First-principles data

Calculations on interstitial B at the coincidence interface of tetragonal MoSi2(110) with Ti-terminated TiN(111) (most stable interstitial site, one solute atom per 0.71 nm², matched at 4:9 surface cells, rotated by 0.1°, TiN strained by 0.9% and 0.6%) with r²SCAN (remark: not checked against measurements; an idealized interface, with no sites tried inside the TiN) yield a ΔE for moving the solute from an interstitial site in bulk MoSi2 to the segregation site (negative = downhill) of -1.53 eV.